Calculated properties

r2SCAN+U predicts that CrVO3 [P1] has a distance between the nearest vanadium and oxygen atoms of 1.94 Å and a distance between the nearest chromium and oxygen atoms of 1.96 Å.

r2SCAN gives PtP2O7 [P2_1/c] an average electron effective mass of 0.92 m0.

r2SCAN gives Pd3PtSi2 [Pmc2_1] a real part of the dielectric function at 633 nm of 5.6 and an ε″(633 nm) of 25.

r2SCAN predicts that BaRhAl4 [Pmma] has a compression modulus of 58 GPa.

HSE06 gives K4Ag3O6 [C2/m] a max. abs. magnetic moment per Ag atom (within atomic spheres) of 0.22 μ_B and a max. abs. magnetic moment per O atom (within atomic spheres) of 0.16 μ_B.

r2SCAN predicts that BaZnZr2N4 [Cmcm] has a c-axis hole effective mass of 1.2 m0, a hole effective mass along [100] of 1.2 m0 and a b-axis hole mass m_h,b of 2.9 m0.

r2SCAN gives Tm2S3 [Pnma] a distance between the nearest thulium and sulfur atoms of 2.70 Å.

r2SCAN gives NiPSe3 [R-3] a mean Ni spin moment together with the spin it induces in its surroundings of 1.85 μ_B.

r2SCAN+rVV10 gives Bi4SnSe7 [P-3m1] a mean Bader charge on bismuth atoms of 1.10 e, a mean Bader charge on tin atoms of 0.96 e and a mean Bader charge on selenium atoms of -0.76 e.

r2SCAN+rVV10 predicts that Ag2ZnCl5 [C2/c] has a 4d-projected electron count per Ag site in the occupied bands of 9.7, a normalized first moment of the occupied Ag 4d projected density of states about E_F of -2.57 eV, a 3d-projected electron count per Zn site in the occupied bands of 10, a normalized first moment of the occupied Zn 3d projected density of states about E_F of -5.88 eV, a 3p-projected electron count per Cl site in the occupied bands of 5.6 and a normalized first moment of the occupied Cl 3p projected density of states about E_F of -2.54 eV.

r2SCAN predicts that La2MgPt3Ga4 [P-4m2] has a position of the reflectivity dip of 390 nm and a reflectance at the dip of 37 %.

r2SCAN+rVV10 predicts that C16H15BrN2OS2 [P-1] has a size of the Br NMR quadrupolar coupling C_Q of 551 MHz and a highest pure quadrupole resonance frequency of bromine of 276 MHz.

r2SCAN predicts that Ca2MgZn3Al4 [P-4m2] has an EFG tensor eigenvalue V_zz for Ca of 1.25 ×10²¹ V/m², an EFG asymmetry (Ca) of 0.47, a size of the Ca NMR quadrupolar coupling C_Q of 1.23 MHz, a highest pure quadrupole resonance frequency of calcium of 0.258 MHz, an EFG tensor eigenvalue V_zz for Mg of -0.97 ×10²¹ V/m² and an EFG asymmetry (Mg) of 0.00.

r2SCAN + SOC predicts that ScBr2Cl [C2/m] has a magnitude of the valence-band spin splitting of 0.00 meV, a VB spin-splitting coefficient α of 0.00 eV Å, a spin splitting of the conduction band of 0.00 meV and a linear spin-splitting coefficient of the conduction band of 0.00 eV Å.

r2SCAN+rVV10 predicts that CaLaY2As4 [P2/m] has a calculated band gap of 0.00 eV.

r2SCAN gives RaPdF4 [Cmc2_1] a c-axis hole effective mass of 3.1 m0.